Q: What does r²SCAN+rVV10 give for the etch step (*Si)2(*SiH)SiH + H2O2(g) → (*Si)(*SiH)SiH(OH) + *Si(OH) (H2O2 breaking the Si-Si back bond; biaxially strained by +2%) on (2×1) Si(100) with one hydrogen atom chemisorbed on each atom of the surface dimers (in-plane cell area of 1.23 nm²)?
A: The Δμ_⊥ per cell (outward positive, post-step minus pre-step surface, any gas product gone) is 0.15 e Å.

Task: estimate the LAK on r²SCAN geometries result for a Ga atom (bonded to 5 O; 3.79 Å from the defect) at interstitial H (charge +1; as a hydroxyl; nearest metals Ga at 2.4 Å, Zn at 2.6 Å, Ga at 2.6 Å, Zn at 3.1 Å and Ga at 3.1 Å) in amorphous Ga-Zn-O with Ga:Zn = 5:1 (remark: such values missed their lab check; a learned potential made the glass; includes a lasting rearrangement of the glass).
Answer: quadrupole interaction constant C_Q of the ⁷¹Ga nucleus 7.0 MHz

Q: What does PBE0-D3(BJ)/SMD//B3LYP-D4 give for the aqueous reaction with reactants HF and ZrF3(NH2) and products NH3 and ZrF4 (in pure water, 1 M undissociated molecules, continuum solvation only) (remark: checked against only a few measurements; the continuum hydrates HF too weakly)?
A: The change in Gibbs energy on reaction at 25 °C is -110.2 kJ/mol.

Task: estimate the LAK ΔSCF on r²SCAN geometries result for an added C atom (bonded to 3 Ti at 2.07 to 2.22 Å, 2 Al at 2.11 to 2.17 Å and 1 Hf at 2.30 Å; 0.4 Å outside the electrode's outer plane) at C on O's site (0.4 Å outside the electrode's outer plane) in a stack of non-crystalline HfO2 confined between the (001) faces of two Ti3AlC electrodes (remark: atoms' shifts narrowly missed their lab check; one small model of the interface; includes a wider rearrangement of the stack; atoms move off their sites; the stack's own moments are left out).
Answer: C 1s XPS peak position in binding energy (E_F = 0, calibrated to one measured peak) 282.59 eV and ΔBE of C 1s (reference: mean line inside the electrode, defect absent) 0.48 eV

Task: estimate the PBEsol ΔSCF on r²SCAN+rVV10 geometries result for a C atom (bonded to 3 H and C) of intact adsorbed EtOH on bare Ta(110) (coverage 0.81 per nm²) (remark: at best metastable, as a reacted form is lower).
Answer: C 1s core-level binding energy (CLBE, Fermi-level reference, aligned to one measured peak) 285.47 eV

Q: What does optB88-vdW//rev-vdW-DF2 give for H loss from cyclo[CH2CH2CH2CH2CH2CH2CH2CH]* to the surface, giving cyclo[CH2CH2CH2CH2CH2CH2CHCH]* + H*, on Rh(100) (remark: not checked against measurements)?
A: The reaction energy relative to isolated adsorbed species, without coadsorbate interactions is -0.51 eV.

Task: estimate the transition-state theory on ωB97M-V//r²SCAN+rVV10 result for the reaction Co(CO)3(NO) → Co(CO)2(NO)* + CO (neutral ligand's displacement) on hydroxylated m-HfO2(-111) with 2.3 terminal and 2.3 bridging OH groups per nm² (surface supercell of 1.31 nm²) (remark: not checked against measurements; a higher saddle may lie on the way; its electronic state is in doubt; the products lie above the transition state).
Answer: log10 of the number of barrier crossings per second per free site from the gas at 1 Torr, 100 °C 1.7, log10 of the number of barrier crossings per second per free site from the gas at 1 Torr, 200 °C 1.5, log10 of the number of barrier crossings per second per free site from the gas at 1 Torr, 300 °C 1.4 and log10 of the number of barrier crossings per second per free site from the gas at 1 Torr, 400 °C 1.3

Task: estimate the rev-vdW-DF2 result for the elementary step (CH3)2NNH2* ⟶ CH3N(CH2)NH2* + H* on a Ru(0001) surface precovered with 1,5-cyclooctadiene at 1.3 nm⁻² (1.59 nm² cell, cod: 1,5-cyclooctadiene) (remark: this method missed its lab check on clean surfaces' barriers; any barrier to entering the layer is left out).
Answer: energy of the activated complex relative to the reactant in the gas phase -0.80 eV